Calculated properties

Ni2Ge (P63/mmc), Sn substituting for Ge, 1 in 12 | TM (remark: doubtful: it includes the strain energy of another functional's geometry) | substitution energy: 0.52 eV
PtPdAgAl (P4mm), Cd substituting for Al, 1 in 8 | optB88-vdW (remark: doubtful: it includes the strain energy of another functional's geometry) | substitution energy: 2.18 eV
Au-In compound AuIn2 (#225), mercury atom occupying a gold lattice site, 1-in-8 replacement | DFT (LDA) | substitution energy: 0.71 eV
strontium orthostannate (Sr2SnO4) (#138), palladium atom occupying a tin lattice site, 1-in-4 replacement | r2SCAN+D3(BJ)-ATM | substitution energy: 4.28 eV
6R-tantalum diselenide, gold atom occupying a tantalum lattice site (site 1 of 2), 1-in-8 replacement | HSE06+D3(BJ) (remark: doubtful: it includes the strain energy of another functional's geometry) | substitution energy: 3.93 eV
hafnium cobalt silicide (HfCoSi) (#62), silver atom occupying a hafnium lattice site, 1-in-8 replacement | r2SCAN+SOC (remark: doubtful: it includes the strain energy of another functional's geometry) | substitution energy: 2.85 eV
delafossite copper aluminum oxide (#166), rhodium atom occupying an aluminum lattice site, 1-in-7 replacement | DFT (LDA) (remark: doubtful: it includes the strain energy of another functional's geometry) | substitution energy: 6.03 eV
trirutile MgBi2O6, molybdenum atom occupying a magnesium lattice site, 1-in-4 replacement | DFT (LDA) (remark: doubtful: it includes the strain energy of another functional's geometry) | substitution energy: -0.53 eV